DFT results

At the r2SCAN on HSE06 geometries level, a lanthanum atom occupying a zirconium lattice site in monoclinic ZrO₂ in No. 14 (charge 0, spin 1/2, about C1 symmetry, nucleus: Zr with 7 O at 2.03 to 2.33 Å, 3.93 Å from the atom with the most spin) (remark: a lower, rearranged state exists; the isotropic part lacks core polarization; in a test radical the isotropic part was over 25% off the all-electron value) shows a ⁹¹Zr dipolar hyperfine term T (A∥ = a_iso + 2T) of -3.90 MHz.